| Compound | Case | Theory | Remark | Result |
|---|---|---|---|---|
| low-density amorphous InGaZnO₄ (5.53 g/cm³) | O atom (bonded to 3 In; to 4 In without the defect; 2.38 Å from the defect) at an O vacancy (charge 0; the missing O was bonded to 3 In and 1 Ga; nearest metals In at 1.7 Å, Ga at 1.8 Å, In at 2.4 Å, In at 2.6 Å and Zn at 3.3 Å) | LAK on r²SCAN geometries | such values missed their lab check; a learned potential made the glass | ¹⁷O quadrupole coupling constant (C_Q) 4.36 MHz |
| amorphous In-Ga-Zn oxide (In:Ga:Zn = 4:2:3) | O atom (bonded to 2 In and 2 Ga; 2.92 Å from the defect) at an O vacancy (charge +2; the missing O was bonded to 2 In and 2 Ga; nearest metals Ga at 2.3 Å, In at 2.3 Å, Ga at 2.6 Å, In at 2.6 Å and In at 3.4 Å) | HSE06 on r²SCAN geometries | such values missed their lab check; a learned potential made the glass | ¹⁷O quadrupole coupling constant (C_Q) 2.35 MHz |
| In-Ga-Zn oxide (amorphous, 2:1:1 metal atomic ratio) | O atom (bonded to 1 In, 1 Ga and 1 Zn at 1.81 to 2.13 Å), defect-free, quenched sample 6 | r²SCAN with semicore states | such values missed their lab check; a learned potential made the glass | ¹⁷O quadrupole coupling constant (C_Q) 4.01 MHz |
| amorphous In-Ga-Zn oxide (In:Ga:Zn = 1:1:4) | O atom (bonded to 4 Zn; 3.58 Å from the defect) at interstitial H (charge -1; as a hydroxyl; nearest metals Zn at 2.5 Å, In at 2.5 Å, Zn at 2.6 Å, Zn at 2.6 Å and In at 2.7 Å) | LAK on r²SCAN geometries | such values missed their lab check; a learned potential made the glass; it may ionize in a larger cell; metals trap two of the electrons, and in HSE06 such forms are almost never as stable as charge +1; includes a lasting rearrangement of the glass | ¹⁷O quadrupole coupling constant (C_Q) 2.41 MHz |
| In-Ga-Zn oxide (amorphous, 2:3:1 metal atomic ratio) | O atom (bonded to 1 In, 1 Ga and 1 Zn; 3.90 Å from the defect) at interstitial H (charge -1; as a hydroxyl; nearest metals Zn at 2.5 Å, Ga at 2.5 Å, Ga at 2.6 Å, Ga at 2.8 Å and Ga at 3.2 Å) | LAK on r²SCAN geometries | such values missed their lab check; a learned potential made the glass; metals trap two of the electrons, and in HSE06 such forms are almost never as stable as charge +1 | ¹⁷O quadrupole coupling constant (C_Q) -5.01 MHz |
| amorphous ternary oxide containing gallium and zinc in a mole ratio of 1 to 2 | O atom (bonded to 1 Ga and 3 Zn; 3.45 Å from the defect) at interstitial H (charge -1; as a hydroxyl; nearest metals Zn at 2.5 Å, Zn at 2.7 Å, Zn at 2.8 Å, Ga at 2.9 Å and Ga at 3.0 Å) | DFT (r2SCAN) | such values missed their lab check; a learned potential made the glass; it may ionize in a larger cell; metals trap two of the electrons, and in HSE06 such forms are almost never as stable as charge +1 | ¹⁷O quadrupole coupling constant (C_Q) -2.43 MHz; EFG asymmetry parameter η 0.88 |
| amorphous-phase In₂O₃ | O atom (bonded to 3 In at 2.03 to 2.07 Å) (the lower in coupling of 2 such), defect-free, quenched sample 2 | LAK on r²SCAN geometries | such values missed their lab check; a learned potential made the glass | ¹⁷O quadrupole coupling constant (C_Q) 4.23 MHz |
| In-Ga-Zn oxide (amorphous, 1:3:2 metal atomic ratio) | O atom (bonded to 2 Ga and 1 Zn; 3.05 Å from the defect) at interstitial H (charge -1; as H on metal; nearest metals Zn at 1.7 Å, Zn at 1.7 Å, Ga at 2.8 Å, Ga at 3.0 Å and Ga at 3.4 Å) | DFT (r2SCAN) | such values missed their lab check; a learned potential made the glass; usually not the lowest form at this charge | ¹⁷O quadrupole coupling constant (C_Q) -5.01 MHz; EFG asymmetry parameter η 0.81 |
| In-Ga-Zn oxide (amorphous, 2:1:2 metal atomic ratio) | O atom (bonded to 3 In and 1 Zn; 2.94 Å from the defect) at interstitial H (charge -1; as a hydroxyl; nearest metals In at 2.6 Å, Zn at 2.7 Å, In at 2.7 Å, In at 2.7 Å and In at 2.8 Å) | DFT (r2SCAN) | such values missed their lab check; a learned potential made the glass; it may ionize in a larger cell; metals trap two of the electrons, and in HSE06 such forms are almost never as stable as charge +1; includes a lasting rearrangement of the glass | ¹⁷O quadrupole coupling constant (C_Q) 2.09 MHz; EFG asymmetry parameter η 0.69 |